PBEsol predicts that the Mo3Si4Zr2(010) surface (P2_1/c) (10.1 Å film) has an E_surf of 2.5 J m⁻².
HSE06 predicts that a neutral B interstitial (B(i)) in BBa2Pd6Sb (C2/m) (30-atom cell) (remark: doubtful: the average over energy may be far from the value at the Fermi level itself, and can even change the other way) has an electronic density of states near the Fermi level (within about 0.4 eV) of 0.366 states/eV per atom.
HISS predicts that the (100) surface of NaLiZnO2 (C2/m) (5.3 Å film) (remark: doubtful: it includes the strain energy of another functional's geometry) has an E_surf of 0.5 J m⁻².
r²SCAN gives a N-for-O substitution (N(O)) (site 7 of 9) in LuO3Y (Cm) (1 in 18) a substitution energy E_sub of 5.8 eV.
HSE06 gives ordered Ta0.5Nb0.5CuAl (Amm2) (remark: doubtful: the average over energy may be far from the value at the Fermi level itself, and can even change the other way) an electronic density of states near the Fermi level (within about 0.4 eV) of 0.461 states/eV per atom.
LDA gives the ordered Hg0.2Zn0.8S0.2Te0.8(100) surface (Imm2) (8.5 Å film) a calculated electronic band gap of 1.8 eV.
PBEsol predicts that Bi3SbTe2 (C2/c) has a shortest interatomic distance of 3.112 Å.
r²SCAN gives the GaI2(100) surface (C2) (12.4 Å film) an E_surf of 0.1 J m⁻².
r²SCAN gives Se4VZr (P2_1) a magnetization M of 0.2 μB/atom.
r²SCAN+rVV10 gives CoCr2GaO6 (R3) (remark: doubtful: the moment doesn't fit the electron count, so bands are partly filled on this k-mesh) a calculated largest Eg near the Fermi energy of 1.353 eV and a calculated energy gap between occupied and unoccupied states of 0.000 eV.
r²SCAN+SOC predicts that BiF3 (P-3c1) has a calculated minimum direct band gap of 4.908 eV.
HSE06 gives the (110) surface of Heusler HfPd2Sn (Fm-3m) (4.6 Å film) an electronic density of states near the Fermi level (within about 0.2 eV) of 0.433 states/eV per atom.
MACE-MPA-0+D3(BJ) (machine-learned potential) predicts that a Zn-for-Al substitution (Zn(Al)) (site 2 of 3) in Al3Ga3N7Sc (Cm) (1 in 9) has a substitution energy E_sub of 3.4 eV.
r²SCAN+rVV10 predicts that Cl2H2MnO (Pnma) has a maximum atom-resolved spin moment of 4.328 μ_B.
r²SCAN+SOC gives CNTa4 (C2/m) an electronic density of states near the Fermi level (within about 0.4 eV) of 0.368 states/eV per atom.
LDA predicts that Rb6Ag6SbSe17 (C2) has a maximum atom-resolved spin moment of 0.230 μ_B.